{"formula": "Ga2BaTe4", "sg": "Cccm, orthorhombic", "xc": "r2SCAN+rVV10", "magnetization M [Bohr magnetons per atom]": 0.0}
{"formula": "LiMn4As3", "sg": "I-4m2", "xc": "r2SCAN", "magnetization M [Bohr magnetons per atom]": 0.0}
{"formula": "K3OCl", "sg": "R-3c, rhombohedral", "xc": "PBE", "magnetization M [Bohr magnetons per atom]": 0.0}
{"formula": "Ir13Ta3P2", "sg": "P4/mmm, tetragonal", "xc": "r2SCAN", "magnetization M [Bohr magnetons per atom]": 0.0}
{"formula": "Ho4Sr3O9", "sg": "R3, rhombohedral", "xc": "r2SCAN", "remark": "4f moments left out", "magnetization M [Bohr magnetons per atom]": 0.0}
{"formula": "AlV2Nb", "sg": "Fm-3m, cubic", "xc": "r2SCAN", "magnetization M [Bohr magnetons per atom]": 0.0}
{"formula": "RbMnP", "sg": "P4/nmm", "xc": "r2SCAN+rVV10", "magnetization M [Bohr magnetons per atom]": 0.0}
{"formula": "Be2Os2Si", "sg": "I4/mmm, tetragonal", "xc": "r2SCAN", "magnetization M [Bohr magnetons per atom]": 0.0}
{"formula": "AgAlSi2P4", "sg": "I-42m", "xc": "HSEsol", "magnetization M [Bohr magnetons per atom]": 0.0}
{"formula": "B1 CaS", "xc": "rev-vdW-DF2", "magnetization M [Bohr magnetons per atom]": 0.0}
{"formula": "HfCuNS", "sg": "R-3m, rhombohedral", "xc": "r2SCAN", "magnetization M [Bohr magnetons per atom]": 0.0}
{"formula": "Fe13La2Si4", "sg": "R3m, rhombohedral", "xc": "PBE", "magnetization M [Bohr magnetons per atom]": 1.3}
{"formula": "Ni2Li5H13", "sg": "Cm, monoclinic", "xc": "r2SCAN", "magnetization M [Bohr magnetons per atom]": 0.0}
{"formula": "anti-La2O3-type Mg3N2", "xc": "HSE06", "magnetization M [Bohr magnetons per atom]": 0.0}
{"formula": "TcTaSrKO6", "sg": "F-43m, cubic", "xc": "r2SCAN+rVV10", "magnetization M [Bohr magnetons per atom]": 0.0}
{"formula": "CrLi2N2", "sg": "P-3m1, trigonal", "xc": "r2SCAN", "magnetization M [Bohr magnetons per atom]": 0.4}
{"formula": "BeFeB4", "sg": "F-43m, cubic", "xc": "PBE", "magnetization M [Bohr magnetons per atom]": 0.0}
{"formula": "Ta2O5", "sg": "I4_1/amd, tetragonal", "xc": "r2SCAN", "magnetization M [Bohr magnetons per atom]": 0.0}
{"formula": "MnPS4", "sg": "P-1, triclinic", "xc": "r2SCAN+rVV10", "magnetization M [Bohr magnetons per atom]": 0.0}
{"formula": "AuNiGd2", "sg": "Fm-3m, cubic", "xc": "PBE", "magnetization M [Bohr magnetons per atom]": 0.0}
{"formula": "Ga2Hf2Mg", "sg": "P4/mbm, tetragonal", "xc": "PBE", "magnetization M [Bohr magnetons per atom]": 0.0}
{"formula": "Ba7K4Te8", "sg": "C2/m, monoclinic", "xc": "r2SCAN+rVV10", "magnetization M [Bohr magnetons per atom]": 0.0}
{"formula": "Na3MgSbTe", "sg": "R3m", "xc": "r2SCAN+rVV10", "magnetization M [Bohr magnetons per atom]": 0.0}
{"formula": "KCu2VS4", "sg": "Ama2", "xc": "r2SCAN+rVV10", "magnetization M [Bohr magnetons per atom]": 0.0}
{"formula": "ScHCl2", "sg": "P63/mmc", "xc": "r2SCAN+rVV10", "magnetization M [Bohr magnetons per atom]": 0.0}
{"formula": "KGeCl3", "sg": "R-3, rhombohedral", "xc": "r2SCAN+rVV10", "magnetization M [Bohr magnetons per atom]": 0.0}
{"formula": "Ag3BiSe3", "sg": "R3c", "xc": "r2SCAN+D4", "magnetization M [Bohr magnetons per atom]": 0.0}
{"formula": "CoThI5Br", "sg": "P-1", "xc": "r2SCAN+U", "magnetization M [Bohr magnetons per atom]": 0.0}
{"formula": "HfGa2Br6", "sg": "P-31m, trigonal", "xc": "r2SCAN+rVV10", "magnetization M [Bohr magnetons per atom]": 0.0}
{"formula": "MoCs2Se4", "sg": "Pnma, orthorhombic", "xc": "r2SCAN+rVV10", "magnetization M [Bohr magnetons per atom]": 0.0}
{"formula": "Mo3InTe3", "sg": "P6_3/m, hexagonal", "xc": "r2SCAN", "magnetization M [Bohr magnetons per atom]": 0.0}
{"formula": "Pt3ScCa6", "sg": "P6_3mc, hexagonal", "xc": "PBE", "magnetization M [Bohr magnetons per atom]": 0.0}